KHC$_{3}$O$_{2}$ (space group P2$_{1}$/c, monoclinic) was studied in r2SCAN, where its nearest-neighbour bond length d(H–C) equals 1.09 angstrom, its nearest-neighbour bond length d(C–O) equals 1.26 angstrom and its nearest-neighbour bond length d(K–O) equals 2.69 angstrom.

Within r2SCAN, CaRhPt2B (space group P4/mmm) is found to have a nearest-neighbour bond length d(Rh–B) of 2.10 angstrom, a nearest-neighbour bond length d(Pt–B) of 2.12 angstrom and a nearest-neighbour bond length d(Ca–Pt) of 2.99 angstrom.

TaVTe$_{3}$ (space group C2/m, monoclinic) was studied in r²SCAN+rVV10, where its nearest-neighbour bond length d(V–Te) equals 2.66 angstrom and its nearest-neighbour bond length d(Ta–Te) equals 2.78 angstrom.

Within r2SCAN, ZrCo$_{4}$Pd (space group F-43m, cubic) is found to have a nearest-neighbour Co–Co distance of 2.40 angstrom, a nearest-neighbour bond length d(Co–Pd) of 2.82 angstrom and a nearest-neighbour bond length d(Zr–Co) of 2.82 angstrom.

NaV2O4 (space group C2/c) was studied in r²SCAN+U, where its nearest-neighbour bond length d(V–O) equals 1.89 angstrom and its nearest-neighbour bond length d(Na–O) equals 2.33 angstrom.

Tm2Mn12P7 (space group P-6) was studied in r2SCAN, where its nearest-neighbour bond length d(Mn–P) equals 2.30 angstrom and its nearest-neighbour bond length d(Tm–P) equals 2.84 angstrom.

Au2SCl2 (space group P-1) was studied in r²SCAN+rVV10, where its nearest-neighbour bond length d(Au–S) equals 2.32 angstrom and its nearest-neighbour bond length d(Au–Cl) equals 2.35 angstrom.

LiSc$_{2}$SbO$_{6}$ (space group R3, rhombohedral) was studied in r2SCAN, where its nearest-neighbour bond length d(Sb–O) equals 1.97 angstrom, its nearest-neighbour bond length d(Li–O) equals 2.03 angstrom and its nearest-neighbour bond length d(Sc–O) equals 2.05 angstrom.

Pb$_{2}$Cu(BO$_{3}$)$_{2}$ (space group P2$_{1}$/c, monoclinic) was studied in r2SCAN, where its nearest-neighbour bond length d(B–O) equals 1.37 angstrom, its nearest-neighbour bond length d(Cu–O) equals 1.92 angstrom and its nearest-neighbour bond length d(Pb–O) equals 2.42 angstrom.

Mg$_{2}$AuIn$_{8}$ (space group P4/mmm, tetragonal) was studied in r2SCAN, where its nearest-neighbour bond length d(Au–In) equals 2.87 angstrom, its nearest-neighbour bond length d(Mg–In) equals 3.18 angstrom and its nearest-neighbour In–In distance equals 3.20 angstrom.

Within r2SCAN, KBiHgF$_{6}$ (space group P-31c, trigonal) is found to have a nearest-neighbour bond length d(Bi–F) of 2.27 angstrom, a nearest-neighbour bond length d(Hg–F) of 2.32 angstrom and a nearest-neighbour bond length d(K–F) of 2.67 angstrom.

La$_{2}$IrPd$_{3}$Si$_{4}$ (space group P-4m2, tetragonal) was studied in r2SCAN, where its nearest-neighbour bond length d(Ir–Si) equals 2.46 angstrom, its nearest-neighbour bond length d(Pd–Si) equals 2.46 angstrom and its nearest-neighbour bond length d(La–Pd) equals 3.24 angstrom.